First-principles data

Q: What does HSEsol give for Ag2BiO3 [Pnn2, No. 34]?
A: The computed highest occupied to lowest unoccupied eigenvalue gap is 1.833 eV.

Task: estimate the r2SCANh result for MgZn3SeTe3 [Cm, No. 8].
Answer: computed largest gap near EF 2.098 eV and computed highest occupied to lowest unoccupied eigenvalue gap 2.098 eV

Q: What does PBEsol give for a neutral nickel-site vacancy in Ni2VPO7 [Cm, No. 8] (33 atoms per supercell)?
A: The total spin moment per cell is 8 μB and the largest local magnetic moment (spin contribution) is 1.540 μB.

Task: estimate the PBE0 result for MgZrSi2O7 [C2, No. 5].
Answer: computed largest gap near EF 7.065 eV and computed highest occupied to lowest unoccupied eigenvalue gap 7.065 eV

Task: estimate the rSCAN result for a neutral germanium-on-tin antisite in SnSi5C4Ge2 [Pmm2, No. 25] (48 atoms per supercell).
Answer: density of states N(E) averaged over approximately EF ± 0.4 eV 0.107 states/eV per atom

Q: What does PBEsol give for the (110) surface of Sc5MnCu4 [P4/mmm] (6.7 Å film)?
A: The density of states N(E) averaged over approximately EF ± 0.2 eV is 1.094 states/eV per atom and the largest local magnetic moment (spin contribution) is 2.746 μB.

Q: What does PBEsol give for a (10-10) film of Mg3Y3Ir2Au (about 13 Å thick (on the ordered crystal's own axes), with La for the outermost Y)?
A: The density of states N(E) averaged over approximately EF ± 0.2 eV is 0.633 states/eV per atom.

Q: What does HSE06 give for ruthenium replacing titanium in karrooite (magnesium dititanate) [Cmcm, No. 63] (1-in-12 replacement)?
A: The unit-cell parameter a is 3.736 angstrom, the lattice parameter b is 9.692 angstrom, the c lattice constant is 9.997 angstrom, the average of the 6 shortest interatomic distances from the doping site is 1.986 angstrom and the per-atom volume change ΔV/V0 is 0.388 %.

Task: estimate the rev-vdW-DF2 result for the (11-20) surface of SrCu2Se2 [P-3m1] (6.2 Å film).
Answer: ionization energy 3.86 eV

Task: estimate the r2SCAN+D3(BJ)-ATM result for Sr3SSe2(11-20) [P-3m1, No. 164] (film thickness 6.5 Å).
Answer: surface energy σ 1.00 J m⁻²

Task: estimate the PBEsol result for RbCuFCl2 [I4/mcm, No. 140].
Answer: density of states N(E) averaged over approximately EF ± 0.2 eV 0.207 states/eV per atom

Q: What does PBEsol give for La4GeAs2 [I-42d, No. 122]?
A: The density of states N(E) averaged over approximately EF ± 0.4 eV is 0.783 states/eV per atom.

Task: estimate the PBEsol result for gallium replacing niobium in D022 NbPd3 (1-in-9 replacement).
Answer: density of states N(E) averaged over approximately EF ± 0.4 eV 0.492 states/eV per atom

Q: What does BEEF-vdW give for a (001) film of ordered Mg2In2.5Ga0.5 (ca. 14 Å thick, in the ordered crystal's own setting) (remark: doubtful)?
A: The density of states N(E) averaged over approximately EF ± 0.2 eV is 0.393 states/eV per atom.

Task: estimate the PBEsol result for the (010) surface of SrLaCuTe3 [P21/m] (4.4 Å film).
Answer: computed electronic band gap 1.82 eV

Task: estimate the r2SCAN result for cadmium replacing gallium (site 4 of 6) in ordered GaP0.5Sb0.5 [P1, No. 1] (1-in-12 replacement).
Answer: substitution energy E_sub 0.98 eV

Task: estimate the LDA result for the (101) surface of Ti2Ge [I4/mcm] (15.6 Å film).
Answer: density of states N(E) averaged over approximately EF ± 0.2 eV 0.768 states/eV per atom

Task: estimate the SevenNet-0 (machine-learned potential) result for Au2GeSb [R-3m, No. 166] (remark: doubtful: it relaxed to a cell whose proportions differ from the given one's by over 8%).
Answer: ΔHf 0.05 eV/atom

Q: What does WC give for titanium replacing aluminum (site 2 of 2) in GaAl6P7 [R3, No. 146] (1-in-12 replacement)?
A: The total spin moment per cell is 1 μB and the largest local magnetic moment (spin contribution) is 0.636 μB.

Task: estimate the PBEsol result for Zr5Fe4Rh(101) [P4/mmm, No. 123] (film thickness 9.3 Å).
Answer: density of states N(E) averaged over approximately EF ± 0.2 eV 1.002 states/eV per atom, spin polarization near the Fermi level -8.24 % and largest local magnetic moment (spin contribution) 2.261 μB

Q: What does HISS give for the (110) surface of Ag5Cu [P4/mmm] (4.0 Å film)?
A: The computed electronic band gap is 0.00 eV.

Q: What does r2SCAN give for orthorhombic antiperovskite Ba3GeO(100) (film thickness 11.3 Å)?
A: The ionization energy is 1.75 eV.

Q: What does HSE06 give for tin replacing indium (3-fold site) in IrIn3 [Cmcm, No. 63] (1-in-18 replacement) (remark: doubtful: it includes the strain energy of another functional's geometry)?
A: The substitution energy E_sub is 0.16 eV.

Q: What does HSE06+D3(BJ) give for bromine replacing selenium (next to 3 Sn) in TaSn3S4Se4 [P2/m, No. 10] (1-in-8 replacement)?
A: The substitution energy E_sub is -0.14 eV.

Q: What does r2SCAN give for Ge substituting for Pd in PdSe2 [Pa-3] (1 in 8)?
A: The substitution energy E_sub is 1.08 eV.

Q: What does PET-OMat-S (machine-learned potential) give for MoCuRu3Ni3 [Pmm2, No. 25]?
A: The transverse acoustic velocity vT in polycrystalline form is 2.908 km s⁻¹ and the Debye temperature from elastic constants is 414.2 K.

Task: estimate the r2SCAN result for K4HgP2(11-20) [R-3m, No. 166] (film thickness 11.2 Å).
Answer: electron affinity 1.81 eV

Task: estimate the PBEsol+SOC result for Co2WSi2(100) [I4/mmm, No. 139] (film thickness 3.5 Å).
Answer: magnetic moment per atom 0.39 μ_B/atom

Task: estimate the r2SCAN result for a (10-11) film of LaCu2P2 (thickness ≈ 12 Å, indices referred to the ordered cell, Hf substituted for the outermost La).
Answer: density of states N(E) averaged over approximately EF ± 0.2 eV 0.448 states/eV per atom

Q: What does HSE06 give for Cu4C4N4Se3S [Cm]?
A: The computed electronic band gap is 3.13 eV.

Task: estimate the vdW-DF2 result for a (11-20) film of SrNiSi2 (thickness ≈ 10 Å, indices referred to the ordered cell, Ir substituted for the outermost Ni).
Answer: work function 3.17 eV

Q: What does PBEsol give for Ga3Al2BAs6 [Cm, No. 8]?
A: The hole conductivity effective mass (directional harmonic mean) is 0.111 m_e.